With r2SCAN, we obtain for the fcc Cu Σ5(310)[001] symmetric tilt grain boundary with substitutional Ta (0 K tensile test normal to the GB at fixed cross section, one Ta solute per 0.20 nm² of GB, bicrystal model with 40 sites, 3.6 Å smallest width and 12 Å GB spacing, elongation relative to the clean bicrystal, tension positive) (remark: not fully relaxed) a normal stress (at 23.25% strain) of 15.2 GPa and a normal stress (at 24% strain) of 15.0 GPa.

With RPBE, we obtain for the Σ3 (112)/[11̄0] STGB in IrAl crystallising in the CsCl type (uniaxial strain along the GB normal at 0 K with no lateral strain, 40-site bicrystal supercell, shortest dimension 4.2 Å, 12 Å between GBs, E_cut = 450 eV, zero strain at the clean bicrystal length, positive in tension) (remark: not fully relaxed) a normal stress (at 14.25% strain) of 17.9 GPa and a normal stress (at 15% strain) of 16.2 GPa.

Calculations on Zr substituting for Ni at the Σ5 (310)[001] symmetric tilt grain boundary in CsCl-type NiAl (0 K tensile test normal to the GB at fixed cross section, one Zr solute per 0.52 nm² of GB, bicrystal model with 112 sites, 5.7 Å smallest width and 13 Å GB spacing, elongation relative to the clean bicrystal, tension positive) with RPBE yield a normal stress (at 0% strain) of -4.0 GPa, a normal stress (at 3% strain) of 2.0 GPa, a normal stress (at 6% strain) of 6.5 GPa, a normal stress (at 9% strain) of 10.3 GPa, a normal stress (at 12% strain) of 13.4 GPa and a normal stress (at 15% strain) of 15.4 GPa.

Calculations on a perfect crystal of hcp Ru (pulled normal to (10-11) at 0 K with the lateral lattice held and no shear, in its smallest cell, which allows no slip, tension positive) with PBEsol yield a normal stress (at 18% strain) of 49.9 GPa, a normal stress (at 19.5% strain) of 49.9 GPa, a normal stress (at 20.25% strain) of 49.8 GPa, a normal stress (at 21% strain) of 49.6 GPa, a normal stress (at 24% strain) of 47.9 GPa and a normal stress (at 27% strain) of 45.6 GPa.

Calculations on a perfect crystal of fcc Ir (pulled normal to (112) at 0 K with the lateral lattice held and no shear, in its smallest cell, which allows no slip, tension positive) with RPBE yield a normal stress (at 0% strain) of -0.1 GPa, a normal stress (at 3% strain) of 16.3 GPa, a normal stress (at 6% strain) of 28.4 GPa, a normal stress (at 9% strain) of 36.7 GPa, a normal stress (at 12% strain) of 41.6 GPa and a normal stress (at 15% strain) of 43.9 GPa.

With RPBE, we obtain for the (0001) twin boundary in WC-type TaN (uniaxial strain along the GB normal at 0 K with no lateral strain, 16-site bicrystal supercell, shortest dimension 2.9 Å, 11 Å between GBs, E_cut = 520 eV, zero strain at the clean bicrystal length, positive in tension) (remark: not fully relaxed) a normal stress (at 21% strain) of 48.4 GPa.

Calculations on a perfect crystal of fcc Ag (tensile test along the (111) normal at 0 K with fixed in-plane lattice parameters and no shear, slip prevented by using the smallest cell, tension taken as positive) with PBEsol yield a normal stress (at 0% strain) of 0.0 GPa, a normal stress (at 3% strain) of 4.8 GPa, a normal stress (at 6% strain) of 8.6 GPa, a normal stress (at 9% strain) of 11.4 GPa, a normal stress (at 12% strain) of 13.4 GPa and a normal stress (at 15% strain) of 14.6 GPa.

With r2SCAN, we obtain for a perfect crystal of fluorite NiSi2 (tensile test along the (111) normal at 0 K with fixed in-plane lattice parameters and no shear, slip prevented by using the smallest cell, tension taken as positive) a normal stress (at 48% strain) of 28.1 GPa.

Calculations on the fcc Al Σ5(210)[001] symmetric tilt grain boundary with substitutional Pb (0 K tensile test normal to the GB at fixed cross section, one Pb solute per 0.18 nm² of GB, bicrystal model with 32 sites, 4.0 Å smallest width and 15 Å GB spacing, elongation relative to the clean bicrystal, tension positive) with RPBE (remark: not fully relaxed) yield a normal stress (at 21% strain) of 2.9 GPa and a normal stress (at 24% strain) of 1.7 GPa.

With r2SCAN, we obtain for a perfect crystal of C11b MoSi2 (pulled normal to (103) at 0 K with the lateral lattice held and no shear, in its smallest cell, which allows no slip, tension positive) a normal stress (at 0% strain) of 0.0 GPa, a normal stress (at 3% strain) of 13.8 GPa, a normal stress (at 6% strain) of 24.6 GPa, a normal stress (at 9% strain) of 32.6 GPa, a normal stress (at 12% strain) of 37.8 GPa and a normal stress (at 15% strain) of 40.4 GPa.

With RPBE, we obtain for perfect-crystal RhAl (CsCl structure type) (tensile test along the (111) normal at 0 K with fixed in-plane lattice parameters and no shear, slip prevented by using the smallest cell, tension taken as positive) a normal stress (at 30% strain) of 25.3 GPa, a normal stress (at 33% strain) of 25.0 GPa and a normal stress (at 36% strain) of 24.8 GPa.